- CaAl2TaS6 (P21): r²SCAN largest site-resolved magnetic moment 0.35 Bohr magnetons, magnetisation μ_0M 0.00 T, energy of the lowest non-ferromagnetic order relative to the ferromagnetic state -24 meV per magnetic atom
- FePd2 (Fddd): r²SCAN total magnetic moment per atom 1.30 Bohr magnetons per atom
- SrHfSnS5 (P212121): r²SCAN E_form -1.44 eV/atom
- Na₂TeI₆ (#163): r²SCAN+rVV10 E_form -0.73 eV/atom